Relaxed structures from a DFT study of Al(CH3CH(CH2)CH3) adsorbed on Al/Cu-terminated η2-CuAl(001) (axes b < c < a)

They can include metastable forms and reference structures, such as a clean host or a free molecule. Learned potentials proposed many of the starting structures, and made any amorphous part.

A slab (Al61C4Cu55H9), relaxed in rev-vdW-DF2 with the first 80 atoms held:
129
Lattice="11.861 0 0 -5.7262 10.3872 0 0 0 30" pbc="T T F"
Al 3.222 1.439 6
Cu 5.719 1.651 6.026
Al -0.295 3.516 6
Cu 2.202 3.728 6.026
Al 8.048 5.594 6
Cu -1.315 5.806 6.026
Al 4.531 7.671 6
Cu 7.028 7.883 6.026
Al 1.013 9.749 6
Cu 3.511 9.961 6.026
Al 8.217 1.863 6.053
Al 4.699 3.94 6.053
Al 1.182 6.018 6.053
Al -2.335 8.095 6.053
Al 6.008 10.173 6.053
Cu 1.074 1.818 7.314
Cu 9.417 3.895 7.314
Cu 5.9 5.973 7.314
Cu 2.382 8.05 7.314
Cu -1.135 10.128 7.314
Cu 10.333 1.429 7.399
Cu 6.815 3.507 7.399
Cu 3.298 5.584 7.399
Cu -0.219 7.662 7.399
Cu -3.737 9.739 7.399
Al 5.745 1.694 8.638
Al 2.228 3.772 8.638
Al -1.29 5.849 8.638
Al 7.054 7.926 8.638
Al 3.536 10.004 8.638
Al 2.954 0.985 8.86
Al -0.563 3.063 8.86
Al 7.78 5.14 8.86
Al 4.263 7.217 8.86
Al 0.745 9.295 8.86
Al 0.163 0.276 9.083
Al 8.507 2.353 9.083
Al 4.989 4.431 9.083
Al 1.472 6.508 9.083
Al -2.046 8.586 9.083
Cu 7.436 0.541 10.321
Cu 3.919 2.618 10.321
Cu 0.401 4.696 10.321
Cu -3.116 6.773 10.321
Cu 5.227 8.851 10.321
Cu 4.834 0.152 10.406
Cu 1.317 2.229 10.406
Cu -2.201 4.307 10.406
Cu 6.143 6.384 10.406
Cu 2.625 8.462 10.406
Al 9.552 0.107 11.668
Cu 0.189 0.319 11.694
Al 2.686 0.531 11.72
Al 6.035 2.185 11.668
Cu 8.532 2.397 11.694
Al -0.832 2.608 11.72
Al 2.517 4.262 11.668
Cu 5.015 4.474 11.694
Al 7.512 4.686 11.72
Al -1 6.34 11.668
Cu 1.497 6.551 11.694
Al 3.995 6.763 11.72
Al -4.518 8.417 11.668
Cu -2.02 8.629 11.694
Al 0.477 8.841 11.72
Cu 7.404 0.486 12.982
Cu 3.886 2.564 12.982
Cu 0.369 4.641 12.982
Cu -3.148 6.718 12.982
Cu 5.195 8.796 12.982
Cu 4.802 0.097 13.067
Cu 1.284 2.175 13.067
Cu -2.233 4.252 13.067
Cu 6.111 6.33 13.067
Cu 2.593 8.407 13.067
Al 0.214 0.362 14.305
Al 8.557 2.44 14.305
Al 5.04 4.517 14.305
Al 1.523 6.595 14.305
Al -1.995 8.672 14.305
Al 5.784 1.762 14.528
Al 7.097 7.994 14.527
Al 3.577 10.073 14.535
Al 2.268 3.794 14.57
Al -1.299 5.886 14.588
Al 3.002 1.002 14.735
Al 7.768 5.192 14.737
Al -0.534 3.101 14.774
Al 4.287 7.278 14.752
Al 0.786 9.346 14.75
Cu 0.626 5.081 15.99
Cu 3.193 5.478 16.024
Cu -0.261 7.519 16.018
Cu 10.253 1.296 16.091
Cu 6.736 3.36 16.068
Cu -3.827 9.598 16.067
Cu 7.7 0.965 16.179
Cu 4.181 3.06 16.185
Cu -2.85 7.215 16.192
Cu 5.47 9.286 16.178
Al 0.599 1.019 17.123
Al 8.951 3.103 17.12
Al 5.386 5.133 17.123
Al -1.619 9.273 17.116
Cu 3.052 1.136 17.231
Cu 7.868 5.3 17.235
Al 5.522 1.291 17.303
Cu -0.454 3.253 17.313
Cu 4.317 7.345 17.258
Al 6.807 7.536 17.298
Cu 0.832 9.406 17.254
Al 3.254 9.526 17.273
Al 2.062 3.446 17.43
Al -1.493 5.567 17.497
Al 1.758 7.002 17.559
Al 0.638 5.073 19.009
H 1.853 2.377 20.222
H 3.266 4.545 20.277
C 0.523 4.766 20.992
H -0.441 4.265 21.193
C 1.666 2.517 21.302
C 3.037 4.631 21.355
H 0.442 5.782 21.42
H 0.695 2.053 21.534
H 3.056 5.701 21.614
C 1.675 4.003 21.665
H 2.449 1.967 21.847
H 3.846 4.13 21.908
H 1.523 4.073 22.761

A slab (Al61C4Cu55H9), relaxed in rev-vdW-DF2 with the first 80 atoms held:
129
Lattice="11.861 0 0 -5.7262 10.3872 0 0 0 30" pbc="T T F"
Al 3.222 1.439 6
Cu 5.719 1.651 6.026
Al -0.295 3.516 6
Cu 2.202 3.728 6.026
Al 8.048 5.594 6
Cu -1.315 5.806 6.026
Al 4.531 7.671 6
Cu 7.028 7.883 6.026
Al 1.013 9.749 6
Cu 3.511 9.961 6.026
Al 8.217 1.863 6.053
Al 4.699 3.94 6.053
Al 1.182 6.018 6.053
Al -2.335 8.095 6.053
Al 6.008 10.173 6.053
Cu 1.074 1.818 7.314
Cu 9.417 3.895 7.314
Cu 5.9 5.973 7.314
Cu 2.382 8.05 7.314
Cu -1.135 10.128 7.314
Cu 10.333 1.429 7.399
Cu 6.815 3.507 7.399
Cu 3.298 5.584 7.399
Cu -0.219 7.662 7.399
Cu -3.737 9.739 7.399
Al 5.745 1.694 8.638
Al 2.228 3.772 8.638
Al -1.29 5.849 8.638
Al 7.054 7.926 8.638
Al 3.536 10.004 8.638
Al 2.954 0.985 8.86
Al -0.563 3.063 8.86
Al 7.78 5.14 8.86
Al 4.263 7.217 8.86
Al 0.745 9.295 8.86
Al 0.163 0.276 9.083
Al 8.507 2.353 9.083
Al 4.989 4.431 9.083
Al 1.472 6.508 9.083
Al -2.046 8.586 9.083
Cu 7.436 0.541 10.321
Cu 3.919 2.618 10.321
Cu 0.401 4.696 10.321
Cu -3.116 6.773 10.321
Cu 5.227 8.851 10.321
Cu 4.834 0.152 10.406
Cu 1.317 2.229 10.406
Cu -2.201 4.307 10.406
Cu 6.143 6.384 10.406
Cu 2.625 8.462 10.406
Al 9.552 0.107 11.668
Cu 0.189 0.319 11.694
Al 2.686 0.531 11.72
Al 6.035 2.185 11.668
Cu 8.532 2.397 11.694
Al -0.832 2.608 11.72
Al 2.517 4.262 11.668
Cu 5.015 4.474 11.694
Al 7.512 4.686 11.72
Al -1 6.34 11.668
Cu 1.497 6.551 11.694
Al 3.995 6.763 11.72
Al -4.518 8.417 11.668
Cu -2.02 8.629 11.694
Al 0.477 8.841 11.72
Cu 7.404 0.486 12.982
Cu 3.886 2.564 12.982
Cu 0.369 4.641 12.982
Cu -3.148 6.718 12.982
Cu 5.195 8.796 12.982
Cu 4.802 0.097 13.067
Cu 1.284 2.175 13.067
Cu -2.233 4.252 13.067
Cu 6.111 6.33 13.067
Cu 2.593 8.407 13.067
Al 0.214 0.362 14.305
Al 8.557 2.44 14.305
Al 5.04 4.517 14.305
Al 1.523 6.595 14.305
Al -1.995 8.672 14.305
Al 5.788 1.761 14.526
Al 2.268 3.841 14.535
Al -1.25 5.916 14.527
Al 7.095 7.957 14.563
Al 3.529 10.036 14.594
Al -0.523 3.114 14.748
Al 7.825 5.16 14.736
Al 0.733 9.347 14.736
Al 2.978 1.046 14.753
Al 4.299 7.257 14.779
Cu 10.29 1.288 16.016
Cu 5.458 9.243 16.011
Cu -3.84 9.633 16.03
Cu 6.726 3.365 16.066
Cu 3.219 5.453 16.091
Cu -0.301 7.516 16.066
Cu 7.702 0.981 16.191
Cu 4.163 3.054 16.177
Cu 0.666 5.124 16.178
Cu -2.854 7.212 16.178
Al 8.933 3.039 17.117
Al 5.422 5.168 17.126
Al 1.913 7.259 17.118
Al -1.65 9.287 17.126
Cu -0.478 3.182 17.25
Cu 7.879 5.286 17.233
Cu 0.828 9.455 17.233
Cu 3.013 1.117 17.256
Al 5.5 1.304 17.299
Al 1.947 3.299 17.272
Al -1.513 5.448 17.302
Cu 4.371 7.408 17.319
Al 6.882 7.578 17.405
Al 0.46 0.798 17.547
Al 3.316 9.72 17.511
Al 5.468 9.261 18.974
H -3.612 9.036 19.906
C 5.626 8.847 20.929
C -3.694 8.798 20.981
H -3.7 7.699 21.081
H 5.58 7.75 21.059
H 0.797 0.109 21.417
H 4.728 9.26 21.422
H -2.788 9.179 21.477
C -4.962 9.403 21.59
C -4.987 9.171 23.106
H 6.853 8.092 23.329
H -4.097 9.601 23.592
H 5.982 9.626 23.562

A slab (Al61C4Cu55H9), relaxed in rev-vdW-DF2 with the first 80 atoms held:
129
Lattice="11.861 0 0 -5.7262 10.3872 0 0 0 30" pbc="T T F"
Al 3.222 1.439 6
Cu 5.719 1.651 6.026
Al -0.295 3.516 6
Cu 2.202 3.728 6.026
Al 8.048 5.594 6
Cu -1.315 5.806 6.026
Al 4.531 7.671 6
Cu 7.028 7.883 6.026
Al 1.013 9.749 6
Cu 3.511 9.961 6.026
Al 8.217 1.863 6.053
Al 4.699 3.94 6.053
Al 1.182 6.018 6.053
Al -2.335 8.095 6.053
Al 6.008 10.173 6.053
Cu 1.074 1.818 7.314
Cu 9.417 3.895 7.314
Cu 5.9 5.973 7.314
Cu 2.382 8.05 7.314
Cu -1.135 10.128 7.314
Cu 10.333 1.429 7.399
Cu 6.815 3.507 7.399
Cu 3.298 5.584 7.399
Cu -0.219 7.662 7.399
Cu -3.737 9.739 7.399
Al 5.745 1.694 8.638
Al 2.228 3.772 8.638
Al -1.29 5.849 8.638
Al 7.054 7.926 8.638
Al 3.536 10.004 8.638
Al 2.954 0.985 8.86
Al -0.563 3.063 8.86
Al 7.78 5.14 8.86
Al 4.263 7.217 8.86
Al 0.745 9.295 8.86
Al 0.163 0.276 9.083
Al 8.507 2.353 9.083
Al 4.989 4.431 9.083
Al 1.472 6.508 9.083
Al -2.046 8.586 9.083
Cu 7.436 0.541 10.321
Cu 3.919 2.618 10.321
Cu 0.401 4.696 10.321
Cu -3.116 6.773 10.321
Cu 5.227 8.851 10.321
Cu 4.834 0.152 10.406
Cu 1.317 2.229 10.406
Cu -2.201 4.307 10.406
Cu 6.143 6.384 10.406
Cu 2.625 8.462 10.406
Al 9.552 0.107 11.668
Cu 0.189 0.319 11.694
Al 2.686 0.531 11.72
Al 6.035 2.185 11.668
Cu 8.532 2.397 11.694
Al -0.832 2.608 11.72
Al 2.517 4.262 11.668
Cu 5.015 4.474 11.694
Al 7.512 4.686 11.72
Al -1 6.34 11.668
Cu 1.497 6.551 11.694
Al 3.995 6.763 11.72
Al -4.518 8.417 11.668
Cu -2.02 8.629 11.694
Al 0.477 8.841 11.72
Cu 7.404 0.486 12.982
Cu 3.886 2.564 12.982
Cu 0.369 4.641 12.982
Cu -3.148 6.718 12.982
Cu 5.195 8.796 12.982
Cu 4.802 0.097 13.067
Cu 1.284 2.175 13.067
Cu -2.233 4.252 13.067
Cu 6.111 6.33 13.067
Cu 2.593 8.407 13.067
Al 0.214 0.362 14.305
Al 8.557 2.44 14.305
Al 5.04 4.517 14.305
Al 1.523 6.595 14.305
Al -1.995 8.672 14.305
Al 5.786 1.763 14.536
Al 2.267 3.839 14.527
Al 3.58 10.071 14.526
Al -1.249 5.88 14.561
Al 7.046 7.957 14.595
Al 2.995 1.037 14.748
Al -0.519 3.083 14.737
Al 4.249 7.27 14.736
Al 7.818 5.178 14.778
Al 0.769 9.356 14.752
Cu -2.886 7.166 16.014
Cu -0.32 7.553 16.028
Cu -3.782 9.6 16.014
Cu 10.244 1.287 16.066
Cu 6.736 3.375 16.091
Cu 3.217 5.439 16.067
Cu 7.68 0.977 16.177
Cu 4.184 3.047 16.179
Cu 0.664 5.134 16.177
Cu 5.493 9.291 16.193
Al 0.589 0.962 17.119
Al 8.939 3.089 17.127
Al 5.431 5.183 17.118
Al 1.867 7.208 17.129
Cu 3.04 1.105 17.249
Cu -0.465 3.208 17.234
Cu 4.345 7.377 17.234
Al 5.467 1.223 17.275
Al 2.005 3.371 17.303
Cu 7.888 5.33 17.318
Cu 0.805 9.427 17.255
Al 3.291 9.614 17.3
Al -1.462 5.499 17.4
Al 6.832 7.644 17.518
Al -1.748 9.109 17.525
Al -2.873 7.191 18.969
H -0.055 6.92 19.949
H -1.227 9.079 20.724
H -0.291 5.404 20.856
C -2.736 6.696 20.916
H -2.874 5.601 20.964
C -0.198 6.496 20.961
H -3.607 7.146 21.424
H 0.714 6.708 21.541
C -1.435 7.106 21.625
C -1.301 8.627 21.729
H -2.172 9.073 22.232
H -0.398 8.911 22.29
H -1.481 6.706 22.659

A slab (Al61C4Cu55H9), relaxed in rev-vdW-DF2 with the first 80 atoms held:
129
Lattice="11.861 0 0 -5.7262 10.3872 0 0 0 30" pbc="T T F"
Al 3.222 1.439 6
Cu 5.719 1.651 6.026
Al -0.295 3.516 6
Cu 2.202 3.728 6.026
Al 8.048 5.594 6
Cu -1.315 5.806 6.026
Al 4.531 7.671 6
Cu 7.028 7.883 6.026
Al 1.013 9.749 6
Cu 3.511 9.961 6.026
Al 8.217 1.863 6.053
Al 4.699 3.94 6.053
Al 1.182 6.018 6.053
Al -2.335 8.095 6.053
Al 6.008 10.173 6.053
Cu 1.074 1.818 7.314
Cu 9.417 3.895 7.314
Cu 5.9 5.973 7.314
Cu 2.382 8.05 7.314
Cu -1.135 10.128 7.314
Cu 10.333 1.429 7.399
Cu 6.815 3.507 7.399
Cu 3.298 5.584 7.399
Cu -0.219 7.662 7.399
Cu -3.737 9.739 7.399
Al 5.745 1.694 8.638
Al 2.228 3.772 8.638
Al -1.29 5.849 8.638
Al 7.054 7.926 8.638
Al 3.536 10.004 8.638
Al 2.954 0.985 8.86
Al -0.563 3.063 8.86
Al 7.78 5.14 8.86
Al 4.263 7.217 8.86
Al 0.745 9.295 8.86
Al 0.163 0.276 9.083
Al 8.507 2.353 9.083
Al 4.989 4.431 9.083
Al 1.472 6.508 9.083
Al -2.046 8.586 9.083
Cu 7.436 0.541 10.321
Cu 3.919 2.618 10.321
Cu 0.401 4.696 10.321
Cu -3.116 6.773 10.321
Cu 5.227 8.851 10.321
Cu 4.834 0.152 10.406
Cu 1.317 2.229 10.406
Cu -2.201 4.307 10.406
Cu 6.143 6.384 10.406
Cu 2.625 8.462 10.406
Al 9.552 0.107 11.668
Cu 0.189 0.319 11.694
Al 2.686 0.531 11.72
Al 6.035 2.185 11.668
Cu 8.532 2.397 11.694
Al -0.832 2.608 11.72
Al 2.517 4.262 11.668
Cu 5.015 4.474 11.694
Al 7.512 4.686 11.72
Al -1 6.34 11.668
Cu 1.497 6.551 11.694
Al 3.995 6.763 11.72
Al -4.518 8.417 11.668
Cu -2.02 8.629 11.694
Al 0.477 8.841 11.72
Cu 7.404 0.486 12.982
Cu 3.886 2.564 12.982
Cu 0.369 4.641 12.982
Cu -3.148 6.718 12.982
Cu 5.195 8.796 12.982
Cu 4.802 0.097 13.067
Cu 1.284 2.175 13.067
Cu -2.233 4.252 13.067
Cu 6.111 6.33 13.067
Cu 2.593 8.407 13.067
Al 0.214 0.362 14.305
Al 8.557 2.44 14.305
Al 5.04 4.517 14.305
Al 1.523 6.595 14.305
Al -1.995 8.672 14.305
Al 5.786 1.764 14.534
Al 2.267 3.839 14.527
Al 3.579 10.071 14.526
Al -1.248 5.881 14.561
Al 7.046 7.958 14.594
Al 2.995 1.037 14.748
Al -0.519 3.083 14.736
Al 4.25 7.27 14.735
Al 7.818 5.179 14.78
Al 0.768 9.356 14.753
Cu -2.886 7.166 16.014
Cu -0.323 7.555 16.03
Cu -3.78 9.598 16.016
Cu 10.244 1.287 16.066
Cu 6.736 3.375 16.091
Cu 3.216 5.439 16.066
Cu 7.68 0.977 16.177
Cu 4.184 3.047 16.178
Cu 0.663 5.134 16.176
Cu 5.493 9.291 16.191
Al 0.59 0.961 17.117
Al 8.939 3.088 17.127
Al 5.43 5.182 17.119
Al 1.867 7.209 17.127
Cu 3.04 1.105 17.249
Cu -0.465 3.207 17.233
Cu 4.344 7.377 17.233
Al 5.465 1.222 17.272
Al 2.005 3.371 17.302
Cu 7.888 5.33 17.319
Cu 0.804 9.427 17.256
Al 3.291 9.614 17.3
Al -1.463 5.497 17.399
Al 6.831 7.643 17.513
Al -1.748 9.11 17.543
Al -2.877 7.183 18.969
H -0.083 6.913 19.854
C -0.152 6.676 20.931
C -2.692 6.769 20.922
H -0.177 5.577 21.03
H -2.756 5.673 21.055
H 0.768 7.041 21.413
H -3.574 7.199 21.429
H -1.35 8.396 21.384
C -1.399 7.304 21.559
C -1.403 7.074 23.076
H -1.44 5.996 23.301
H -2.278 7.546 23.547
H -0.497 7.487 23.547

A slab (Al61C4Cu55H9), relaxed in rev-vdW-DF2 with the first 80 atoms held:
129
Lattice="11.861 0 0 -5.7262 10.3872 0 0 0 30" pbc="T T F"
Al 3.222 1.439 6
Cu 5.719 1.651 6.026
Al -0.295 3.516 6
Cu 2.202 3.728 6.026
Al 8.048 5.594 6
Cu -1.315 5.806 6.026
Al 4.531 7.671 6
Cu 7.028 7.883 6.026
Al 1.013 9.749 6
Cu 3.511 9.961 6.026
Al 8.217 1.863 6.053
Al 4.699 3.94 6.053
Al 1.182 6.018 6.053
Al -2.335 8.095 6.053
Al 6.008 10.173 6.053
Cu 1.074 1.818 7.314
Cu 9.417 3.895 7.314
Cu 5.9 5.973 7.314
Cu 2.382 8.05 7.314
Cu -1.135 10.128 7.314
Cu 10.333 1.429 7.399
Cu 6.815 3.507 7.399
Cu 3.298 5.584 7.399
Cu -0.219 7.662 7.399
Cu -3.737 9.739 7.399
Al 5.745 1.694 8.638
Al 2.228 3.772 8.638
Al -1.29 5.849 8.638
Al 7.054 7.926 8.638
Al 3.536 10.004 8.638
Al 2.954 0.985 8.86
Al -0.563 3.063 8.86
Al 7.78 5.14 8.86
Al 4.263 7.217 8.86
Al 0.745 9.295 8.86
Al 0.163 0.276 9.083
Al 8.507 2.353 9.083
Al 4.989 4.431 9.083
Al 1.472 6.508 9.083
Al -2.046 8.586 9.083
Cu 7.436 0.541 10.321
Cu 3.919 2.618 10.321
Cu 0.401 4.696 10.321
Cu -3.116 6.773 10.321
Cu 5.227 8.851 10.321
Cu 4.834 0.152 10.406
Cu 1.317 2.229 10.406
Cu -2.201 4.307 10.406
Cu 6.143 6.384 10.406
Cu 2.625 8.462 10.406
Al 9.552 0.107 11.668
Cu 0.189 0.319 11.694
Al 2.686 0.531 11.72
Al 6.035 2.185 11.668
Cu 8.532 2.397 11.694
Al -0.832 2.608 11.72
Al 2.517 4.262 11.668
Cu 5.015 4.474 11.694
Al 7.512 4.686 11.72
Al -1 6.34 11.668
Cu 1.497 6.551 11.694
Al 3.995 6.763 11.72
Al -4.518 8.417 11.668
Cu -2.02 8.629 11.694
Al 0.477 8.841 11.72
Cu 7.404 0.486 12.982
Cu 3.886 2.564 12.982
Cu 0.369 4.641 12.982
Cu -3.148 6.718 12.982
Cu 5.195 8.796 12.982
Cu 4.802 0.097 13.067
Cu 1.284 2.175 13.067
Cu -2.233 4.252 13.067
Cu 6.111 6.33 13.067
Cu 2.593 8.407 13.067
Al 0.214 0.362 14.305
Al 8.557 2.44 14.305
Al 5.04 4.517 14.305
Al 1.523 6.595 14.305
Al -1.995 8.672 14.305
Al 5.787 1.757 14.529
Al 2.269 3.842 14.533
Al -1.256 5.915 14.53
Al 7.081 7.964 14.571
Al 3.546 10.033 14.592
Al 7.823 5.159 14.731
Al 0.735 9.344 14.732
Al 2.974 1.048 14.754
Al -0.517 3.112 14.756
Al 4.31 7.277 14.81
Cu 10.259 1.302 16.046
Cu 6.734 3.359 16.064
Cu 3.218 5.452 16.086
Cu -0.309 7.52 16.065
Cu 5.482 9.287 16.12
Cu -3.815 9.613 16.053
Cu 7.699 0.98 16.183
Cu 4.176 3.058 16.17
Cu 0.661 5.137 16.172
Cu -2.857 7.212 16.177
Al 8.933 3.057 17.134
Al 5.42 5.14 17.136
Al 1.892 7.244 17.13
Al -1.634 9.298 17.136
Al 0.564 0.964 17.205
Cu 7.884 5.269 17.231
Cu 0.811 9.452 17.233
Cu 3.046 1.143 17.256
Al 5.519 1.313 17.314
Cu -0.471 3.222 17.258
Al 1.989 3.371 17.297
Al -1.516 5.47 17.316
Cu 4.353 7.371 17.346
Al 6.878 7.501 17.412
Al 3.249 9.677 17.489
Al 5.453 9.218 18.778
H -3.585 8.51 19.797
H 1.697 0.58 19.88
C 6.017 9.991 20.539
H 11.123 0.506 20.684
C -3.476 9.084 20.734
C -4.357 10.333 20.73
H -2.412 9.346 20.849
H 5.696 9.268 21.315
H -3.752 8.413 21.564
C 1.582 0.761 22.009
H 0.988 1.687 21.992
H 2.641 1.037 22.134
H 1.276 0.181 22.895
